First-principles data

conversion of aqueous [Co(C2H4NO2)(H2O)4]²⁺ to [Co(C2H4NO2)2(H2O)2]⁺ with uptake of one C2H4NO2⁻ and loss of 2 H2O, ligand, in any protonation state: glycinate by ωB97M-V/SMD//B3LYP-D4 with 12 explicit outer waters (remark: this method missed its lab check; the method's mean absolute error on like measurements is 2.5 log units) => log K for binding at 25 °C 12.5, ΔrG° at 25 °C -71.2 kJ/mol
[Cu(C2H3O2)2(H2O)3](aq) + C2H3O2⁻(aq) ⇌ [Cu(C2H3O2)3(H2O)2]⁻(aq) + H2O, ligand, in any protonation state: acetate by PBE0-D3(BJ)/SMD//B3LYP-D4 with no outer waters (remark: the same calculation in ωB97M-V/SMD missed its lab check; the method's mean absolute error on like measurements is 10.0 log units) => log K for binding at 25 °C 3.9
[Ce(H2O)8]³⁺ + C2H3O3⁻ ⇌ [Ce(C2H3O3)(H2O)7]²⁺ + H2O in water, ligand, in any protonation state: glycolate by LC-ωPBE-D3(BJ)/SMD//B3LYP-D4 with no outer waters (remark: the same calculation in ωB97M-V/SMD missed its lab check; the method's mean absolute error on like measurements is 10.4 log units) => log K for binding at 25 °C 4.7
the aqueous equilibrium [Rh(NH3)4(H2O)2]³⁺ + NH3 ⇌ [Rh(NH3)5(H2O)]³⁺ + H2O by PBE0-D3(BJ)/SMD//B3LYP-D4 with no outer waters (remark: the same calculation in ωB97M-V/SMD missed its lab check; the method's mean absolute error on like measurements is 10.0 log units) => log K for binding at 25 °C 11.3